Simulation summary

r2SCAN+rVV10 run on polar orthorhombic (Pca21) Hf0.5Zr0.5O2 with Gd on 6.25% of the cation sites and F on 3.12% of the anion sites, stress-free, one quasi-random Hf15Zr15Gd2O62F2 cell, single domain, axis 1 the long one and 3 along the polarization as counted from fluorite (remark: not checked against measurements) finished: piezoelectric constant e33 = -1.52 C/m², piezoelectric constant e31 = -1.54 C/m², piezoelectric constant e32 = -1.62 C/m², piezoelectric constant e15 = -0.24 C/m², piezoelectric constant e24 = 0.68 C/m²
DFT-LDA run on polar o-ZrO2 co-doped on the cation sublattice with Sc (3.12%) and Nb (3.12%), σ = 0, Zr30ScNbO64 SQS (one configuration), monodomain, direction 1 = longest axis, direction 3 = +P defined from the fluorite structure (remark: not checked against measurements) finished: piezoelectric constant e33 = -1.76 C/m², piezoelectric constant e31 = -1.29 C/m², piezoelectric constant e32 = -1.74 C/m², piezoelectric constant e15 = -0.20 C/m², piezoelectric constant e24 = 0.78 C/m²
GGA-PBEsol run on Mg and W co-doped wurtzite AlN (12.5% and 4.17% of cation sites, respectively), fully relaxed, single Al40Mg6W2N48 SQS, single domain (remark: not checked against measurements) finished: piezoelectric constant e33 = 1.95 C/m², piezoelectric constant e31 = -0.64 C/m², piezoelectric constant e15 = -0.30 C/m², effective thin-film piezoelectric coefficient e31,f = -1.43 C/m²
r2SCAN+rVV10 run on Si-doped wurtzite AlN with Si on 6.25% of cation sites and charge-compensating vacancies on 2.08% of cation sites, (0001) film, +2% epitaxial strain, one Al44Si3N48 SQS supercell, single-domain state (remark: not checked against measurements) finished: piezoelectric constant e33 = 1.91 C/m², piezoelectric constant e31 = -0.47 C/m², piezoelectric constant e15 = -0.19 C/m², effective thin-film piezoelectric coefficient e31,f = -1.09 C/m²